Computed values

Crystal & Space group & System & Method & Remark & Result \\
\hline
CoSi$_{2}$ (cobalt disilicide) & Fm$\bar{3}$m & (111) cleavage with Cu replacing Co atoms at the fracture plane, fluorite-type structure, 2.05 Cu per nm² (1 per 4 primitive surface cells), charge-neutral cell, cleaved between atomic planes 1.53 Å apart, Si-terminated on both sides & RPBE on rescaled r2SCAN geometries & not checked against measurements & change in rigid work of separation per Cu atom relative to the pure crystal -0.45 eV; ideal cleavage strength (rigid separation, estimated at the opening where the r2SCAN stress peaks) 24.6 GPa; estimated change in peak cohesive stress (σ$_{max}$ − σ$_{max}$,pure)/σ$_{max}$,pure at the r2SCAN peak-traction opening -2.1 % \\
Ru (ruthenium) & P6$_{3}$/mmc & (0001) cleavage with Cu replacing Ru atoms at the fracture plane, 5.26 Cu atoms/nm² (1 per 3 primitive surface cells), charge-neutral supercell, cleaved between atomic layers 2.13 Å apart & r2SCAN meta-GGA & not checked against measurements & change in rigid work of separation per Cu atom relative to the pure crystal -0.93 eV; peak tensile stress in unrelaxed cleavage 35.7 GPa; relative change in cohesive strength (peak traction) vs. the pure crystal -10.0 % \\